First-principles data

formula; symmetry; case; functional; remark; result
oxygen vacancy near the a-La2O3/a-SiO2 interface; -; z = 6.0 Å into a-SiO2 (z = 0 at interface 1), bonding neighbors: 2 Si; r2SCAN; "one site in one model; shallow levels aren't counted"; only stable charge state within the gap of amorphous La2O3 0.00 e
ruthenium (Ru); P63/mmc, no. 194; interstitial S, energetically favored site, sulfur surrounded by 6 Ru, supplied by H2S decomposition giving off H2; PBEsol on rescaled r2SCAN geometries; "not checked against measurements; the small cell strains the interstitial, raising its energy"; "dissolution energy neglecting zero-point vibrations 4.10 eV; solution energy including r2SCAN zero-point energy 4.05 eV"
silicon dangling bond with C_2O back-bonds near the interface of a SiO2 layer on 3C-SiC(001); -; 0.8 Å into the 3C-SiC from interface 2, total charge 0, reaction: Si• + H2 → Si-H + H; HSE06; "one path at one site in one model; this method missed its lab check"; "ΔE_IS vs. DB⁰ + H2(g) 0.03 eV; transition-state energy relative to the isolated neutral dangling bond and gas-phase H2 1.31 eV; ΔE_FS vs. DB⁰ + H2(g) 1.17 eV; ΔE_rxn (separated reactants → separated products) 1.14 eV"
Mo(110)-(2×1) with 0.5 ML of O in threefold hollow sites; -; "C atom (bonded to 3 F and C; one of 2 alike) of intact adsorbed hexafluoroacetylacetone (enol), adsorbed at a surface density of 0.89 × 10¹⁴ per cm²"; r2SCAN ΔSCF on r2SCAN+rVV10 geometries; "not checked against measurements; at best metastable, as a reacted form is lower"; "core-level C 1s binding-energy shift (relative to C bonded to 3 F and C in gaseous Hhfac, a mean over 2 such atoms, after adding the adsorbate-free surface's work function) -2.15 eV; initial-state part of the C 1s shift (relative to C bonded to 3 F and C in gaseous Hhfac, a mean over 2 such atoms, after adding the adsorbate-free surface's work function) -0.05 eV; final-state (screening) part of the C 1s shift (relative to C bonded to 3 F and C in gaseous Hhfac, a mean over 2 such atoms, after adding the adsorbate-free surface's work function) -2.10 eV"
cubic yttrium oxide; -; Hf on the Y site complexed with F on the O site, energetically preferred configuration in each charge state; r2SCAN; "the pair may not be bound; not checked against measurements"; "lowest diagonal component of the elastic dipole tensor in its principal axes, for charge state +2 and a Fermi level at the valence band edge (positive if it swells the crystal) -5.6 eV; second-largest principal value of the elastic dipole tensor P_ij at q = +2 with the Fermi level at the valence band edge (positive sign for expansion) -5.0 eV; P_max(q = +2, E_F = E_VBM), largest eigenvalue of the elastic dipole tensor (positive = expansion) -4.0 eV"
H⁺ release from [Au(C2HO4)(H2O)3]²⁺ yielding [Au(C2O4)(H2O)2]⁺ + H2O in water; -; ligand, in any protonation state: oxalate; ωB97M-V/SMD//B3LYP-D4 with 12 explicit outer waters plus a DLPNO-CCSD(T) correction found without them; "the same calculation in ωB97M-V/SMD missed its lab check; the method's mean absolute error on like measurements is 1.9 log units; a species may have a lower form"; dissociation constant (pKa, 25 °C) -8.8
amorphous In-Ga-Zn-O (In:Ga:Zn = 4:1:1); -; "In atom (with a share of the trapped electrons; neighbours O at 2.14, 2.26, 2.31 and 2.35 Å; nearest metal In at 3.37 Å; 4.13 Å from the defect) at interstitial H (charge -1; as a hydroxyl; nearest metals Zn at 2.3 Å, In at 2.6 Å, In at 2.6 Å, Zn at 2.9 Å and In at 3.0 Å)"; r2SCAN ΔSCF; "not checked against measurements; a learned potential made the glass; it may ionize in a larger cell; metals trap two of the electrons, and in HSE06 such forms are almost never as stable as charge +1; without the cell's charged background, about 0.2 eV higher per unit of positive charge"; In 3d core-level shift (CLS) from the mean In binding energy in the pristine film -0.92 eV
zircon-type hafnium silicate; -; Cu on the Hf site, charge +1, spin 2, about C1 symmetry, nucleus: O with 1 Si at 1.62 Å, 1 Cu at 2.06 Å and 1 Hf at 2.17 Å, 2.06 Å from the atom with the most spin; HSE06; a lower, rearranged state exists; "Fermi contact hyperfine coupling a_iso of ¹⁷O -12.6 MHz; A_dip(¹⁷O) (A∥ = A_iso + 2A_dip) -7.53 MHz; nuclear quadrupole coupling constant of ¹⁷O 5.05 MHz; EFG asymmetry parameter η 0.31; spin density integrated over the atom's Voronoi cell 0.170 electrons; spin-up minus spin-down s occupation in the atom's PAW sphere 0.007 electrons"
a-SnO2; -; reaction Sn-O + CH3OH → Sn-OCH3 + H-O of one molecule with one Sn-O bond, one site chosen for a low-lying TS, d(Sn–O) = 1.93 Å, ∠Sn–O–Sn = 141°, 5 O on the attacked Sn, 2 Sn on the leaving O; r2SCAN+rVV10; "a learned potential made the glass; other bonds change too; the attacked bond doesn't fully break"; "ZPE correction to the TS energy (relative to the gas-phase molecule and the empty glass) 0.05 eV; zero-point energy correction to the reaction energy (relative to the free gas and the empty glass) 0.17 eV"
amorphous In-Ga-Zn oxide (In:Ga:Zn = 2:3:1); -; "Ga atom (bonded to 5 O; to 4 O without the defect; 2.49 Å from the defect) at interstitial H (charge -1; as a hydroxyl; nearest metals In at 2.3 Å, Ga at 2.5 Å, Ga at 2.6 Å, Ga at 2.7 Å and Zn at 3.0 Å)"; LAK on r2SCAN geometries; "such values missed their lab check; a learned potential made the glass; metals trap two of the electrons, and in HSE06 such forms are almost never as stable as charge +1; includes a lasting rearrangement of the glass"; ⁷¹Ga quadrupolar coupling constant C_Q -8.2 MHz
MgO; Fm-3m; Na on Mg's site next to a vacancy of Mg, charge -1, spin 1, about C2v symmetry, nucleus: Na with 6 O at 2.21 to 2.25 Å, part of the defect, 2.25 Å from the atom with the most spin; r2SCAN on HSE06 geometries; the isotropic part lacks core polarization; "isotropic ²³Na HFCC -3.44 MHz; anisotropic ²³Na hyperfine constant b (A∥ = a + 2b) -0.51 MHz"
m-hafnium oxide; -; W on the Hf site complexed with Sr on the Hf site, charge -1, spin 1/2, about C1 symmetry, nucleus: Sr with 7 O at 2.28 to 2.46 Å, part of the defect, 3.32 Å from the atom with the most spin; r2SCAN on HSE06 geometries; the isotropic part lacks core polarization; "isotropic ⁸⁷Sr hyperfine coupling constant -1.95 MHz; dipolar hyperfine coupling constant T of ⁸⁷Sr (A∥ = a_iso + 2T) -0.22 MHz"
the reaction Hf(NH3)F2* → Hf(NH2)F2* + H* on Hf/N-terminated HfN(100); -; -; harmonic transition-state theory on RPBE//rev-vdW-DF2; the barrier may be too low, as DFT didn't follow the whole path; "log10(k_1/s⁻¹), forward step, T = 200 °C 6.9; log10(k_1/s⁻¹), forward step, T = 300 °C 7.7; log10(k_1/s⁻¹), forward step, T = 400 °C 8.4; log10 k_b (s⁻¹ per site, unit coverages) at 300 °C -1.8"
a-InZnO (In:Zn = 1:2); -; "Zn atom (with a share of the trapped electrons; neighbours O at 1.95, 1.96 and 2.01 Å; nearest metal In at 2.65 Å; 2.09 Å from the defect) at an O vacancy (charge 0; the missing O was bonded to 2 In and 2 Zn; nearest metals In at 1.7 Å, Zn at 2.1 Å, Zn at 2.4 Å, In at 2.6 Å and Zn at 3.2 Å)"; HSE06 on r2SCAN geometries; "such values missed their lab check; a learned potential made the glass; it may ionize in a larger cell"; "zinc-67 quadrupolar coupling C_Q -14.0 MHz; EFG asymmetry parameter η 0.12"
the reaction CCCHCHO* + O* → CCCHCO* + OH* on Rh(100); -; -; harmonic transition-state theory on rev-vdW-DF2; this method missed its lab check on barriers; "log10(k_f/s⁻¹) at 200 °C, per site at unit coverages -1.7; log10(k_f/s⁻¹) at 300 °C, per site at unit coverages 0.8; log10(k_f/s⁻¹) at 400 °C, per site at unit coverages 2.6; log10 k_b (s⁻¹ per site, unit coverages) at 300 °C -0.1"
amorphous In-Ga-Zn oxide (In:Ga:Zn = 3:2:1); -; "In atom (bonded to 6 O; 2.92 Å from the defect) at an O vacancy (charge +2; the missing O was bonded to 4 In; nearest metals In at 2.3 Å, In at 2.5 Å, In at 2.6 Å, In at 2.9 Å and In at 3.2 Å)"; LAK on r2SCAN geometries; "such values missed their lab check, which had only other elements; a learned potential made the glass"; quadrupole coupling constant C_Q of ¹¹⁵In 197 MHz
wet-etch step in which F⁻, with NH4⁺ present, breaks the Si-Si bond of Si(OH)F-Si on an edge of a ten-atom silicon cluster terminated by H (cluster model of the (100) Si face), in aqueous solution; -; reactants plus 3 explicit H2O, preformed etchant complex conc. 1 M, associative mechanism; ωB97M-V/C-PCM//B3LYP-D4; this method missed its lab check; "G(reactant complex) − G(separated reactants) at 25 °C 15.5 kJ mol⁻¹; free energy of intermediate 1 (adduct) at 25 °C with respect to the separated reactants 1.6 kJ mol⁻¹; G_rel of the second TS (Si–Si bond rupture, 25 °C, zero at the isolated reactants) 21.4 kJ mol⁻¹; second-intermediate free energy referenced to the free reactants (bond broken, entering group bonded to the centre, 25 °C) 20.2 kJ mol⁻¹; relative Gibbs energy of the third transition state (hydrogen transfer, 25 °C, separated reactants = 0) 20.0 kJ mol⁻¹; free energy of the product complex with respect to the isolated reactants at 25 °C -71.6 kJ mol⁻¹"
pentatitanium trisilicide (Ti5Si3); P63/mcm, no. 193; Cl at a vacancy trap on the Si sublattice, Cl coordination: 9 Ti + 2 Si; r2SCAN; -; "ħω_min of the three Cl normal modes (frozen host) 18 meV; second-lowest of the three local vibrational mode energies of Cl (host atoms fixed) 26 meV; highest of the three localised-mode energies of chlorine (frozen host) 30 meV"
gaseous Sb(NH2); -; name: amidoantimony; G0W0@ωB97X-D3(BJ)//ωB97X-D3(BJ); "not checked against measurements; a ground state's spin is unsure"; "vertical ionization energy from occupied level 7 (counted from the HOMO, degenerate levels as one) 16.3 eV; vertical ionization energy from occupied level 8 (counted from the HOMO, degenerate levels as one) 16.5 eV; vertical ionization energy from occupied level 9 (counted from the HOMO, degenerate levels as one) 17.4 eV; vertical ionization energy from occupied level 10 (counted from the HOMO, degenerate levels as one) 26.4 eV"
H-Ge(111) surface with each top Ge atom singly terminated; -; etch step (*Ge)SiF3 → *GeF + SiF2(g) (SiF2 leaving), supercell cross-section 1.25 nm²; HSE06-D3(BJ)//r2SCAN+rVV10 with a ωB97M-V cluster correction; "r2SCAN+rVV10 missed its lab check on barriers; the saddle may be that of another motion"; "E_act 2.57 eV; transition-state energy relative to the adsorbed products 0.13 eV; ΔE_overall (maximum of later-state minus earlier-state energy, incl. desorption) 2.83 eV"
gaseous Ge(vinyl)2; -; name: divinylgermanium; binary-encounter-Bethe (BEB) theory on G0W0 levels//ωB97X-D3(BJ); not checked against measurements; electron kinetic energy at the ionisation cross-section peak (E_peak) 64 eV
a-InGaO (In:Ga = 2:1); -; "In atom (bonded to 6 O; 3.38 Å from the defect) at an O vacancy holding one H (charge +1; as H on metal; the missing O was bonded to 2 In and 1 Ga; nearest metals Ga at 1.9 Å, In at 2.3 Å, In at 2.6 Å, In at 3.2 Å and In at 3.4 Å)"; HSE06 on r2SCAN geometries; "such values missed their lab check, which had only other elements; a learned potential made the glass"; quadrupole coupling constant C_Q of ¹¹⁵In -211 MHz
SnO2 (P42/mnm) with a substitutional iodine concentration of 1.1×10²¹ cm⁻³ (2.08% of the oxygen positions); -; neutral dopant array, unrelaxed cell (undoped r2SCAN lattice), site symmetry m, SOC off; TASK on r2SCAN geometries; "the same calculation in HSE06 missed its lab check; another form is close in energy, and other methods may prefer it"; "optical effective mass of the conduction electrons 0.415 m0; unscreened plasma frequency 1.95 eV"
TS3 of aqueous Si-N bond cleavage in Si(NH2)2(OH)-NHSiH3 (a silicon nitride cluster model) by F⁻; -; "1 further explicit water, etchant at 1 mol/L, associative path; at this point: Si-N breaks and H transfer"; ωB97M-V/SMD//B3LYP-D4; -; "Si–N(leaving group) Wiberg bond index 0.21; IAO charge on the central Si atom 1.82 e; IAO charge on the leaving N -0.99 e"
amorphous La2Si2O7; -; reaction Si-O + H2 → Si-H + H-O of one molecule with one Si-O bond, at one 1.61 Å bond picked as typical, with the attacked Si bonded to 4 O, and the leaving O to 1 Si and 2 La at angles of 100° and 143° to the bond; r2SCAN on r2SCAN+rVV10 geometries; "the same calculation in r2SCAN+rVV10 missed its lab check on reaction energies; a learned potential made the glass; other bonds change too; the search is unsure in glasses with a metal; the attacked bond doesn't fully break"; reaction energy relative to the gas-phase molecule and the pristine glass (negative = exothermic) 1.23 eV
aluminum nitride (AlN); -; Al vacancy complexed with C on the N site, net magnetization 0 μB (q = +2), 1 μB (q = +1); HSE06; "it has rearranged away from the named sites; the same atoms are lower as another defect; one charge is never the lowest (negative U); an unsure charge correction; such values missed their lab check"; "E_rel (q = +2, from the q = +1 geometry) 1.18 eV; Huang–Rhys factor in charge state +2, starting from the geometry of charge state +1 15; energy of the effective phonon mode at charge +2, 1D configuration coordinate for the +2/+1 transition 72 meV; E_rel (q = +1, from the q = +2 geometry) 1.12 eV; Huang–Rhys factor in charge state +1, starting from the geometry of charge state +2 15; energy of the effective phonon mode at charge +1, 1D configuration coordinate for the +2/+1 transition 68 meV"
C2H5* dissociation to CH3CH* + H* on the RuAl(110) surface exposing both Al and Ru; -; -; harmonic transition-state theory on rev-vdW-DF2; this method missed its lab check on barriers; "log10(k_1/s⁻¹), forward step, T = 200 °C 11.8; log10(k_1/s⁻¹), forward step, T = 300 °C 12.0; log10(k_1/s⁻¹), forward step, T = 400 °C 12.2; log10 k_b (s⁻¹ per site, unit coverages) at 300 °C 8.5"
subsurface interstitial F under the Al-terminated NiAl(100) surface; -; 1.5 F atoms/nm², most stable site 2.15 to 4.3 Å deep; BEEF-vdW on rescaled rev-vdW-DF2 geometries; "the same calculation in rev-vdW-DF2 missed its lab check on pure metals; the clean slab may be magnetic"; energy change on inserting one F atom into the solid from gaseous HF with evolution of ½ H2 gas (negative if energy is released) 2.74 eV
the aqueous cleavage of the Ti-O bond of Ti(OH)3-OTi(OH)3 (a cluster model of TiO2) by F⁻; -; no further explicit waters, etchant at 1 mol/L, a path on which the metal first binds the new group; ωB97M-V/C-PCM//B3LYP-D4; "this method missed its lab check; the metal has fewer neighbors than in many solids, so may react far more easily than its film; the metal may hold too few waters; with so few waters the barrier may be far off; ωB97M-V's barriers on metals are below measured ones; forms with a further bridge, which can be much lower, were left out"; "ΔG‡ at 25 °C (maximum rise in G from the reactants or any prior minimum) 47.7 kJ mol⁻¹; per-bond log10 TST rate (rate in s⁻¹) for 1 M etchant at T = 25 °C 4.4"
a-GaZnO (Ga:Zn = 5:1); -; "O atom (bonded to 2 Ga and 1 Zn; 3.73 Å from the defect) at interstitial H (charge -1; as a hydroxyl; nearest metals Ga at 2.3 Å, Ga at 2.6 Å, Ga at 2.7 Å, Zn at 3.0 Å and Ga at 3.2 Å)"; HSE06 on r2SCAN geometries; "such values missed their lab check; a learned potential made the glass; metals trap two of the electrons; includes a lasting rearrangement of the glass"; ¹⁷O NMR quadrupolar coupling parameter C_Q 6.24 MHz
clean (11-20) surface of GaN; -; "reaction Mg(C5H5)2(g) → MgC5H5* + C5H5* (dissociative adsorption; MgC5H5 goes to the Ga atom and C5H5 to the N atom) at two top atoms that face each other across a trough (bare Ga and bare N), periodic surface cell, 1.14 nm²"; rev-vdW-DF2//r2SCAN+rVV10; not checked against measurements; E_ads before reaction (negative = bound) -1.62 eV
purple plague (AuAl2); Fm-3m, no. 225; Na diffusion by exchange with a vacancy, substitutional on the Al site, paired with V_Al; r2SCAN; this method missed its lab check; diffusion activation energy at constant vacancy concentration 0.82 eV